Ba4Bi2Cd2O12 in Cm by r2SCAN -> volume 16 Å³/atom
magnesium tin oxide (Mg4Sn3O10) in P-1 by r2SCAN -> theoretical bandgap 3.2 eV